Simulation summary

With r2SCAN meta-GGA, we obtain for MgCa<sub>2</sub>Ge<sub>2</sub>O<sub>7</sub> (P-42<sub>1</sub>m) a ΔH<sub>f</sub> of -2.6 eV atom⁻¹. With r2SCAN+rVV10, we obtain for KCu2NbSe4 (Ama2) a ΔH<sub>f</sub> of -0.8 eV atom⁻¹.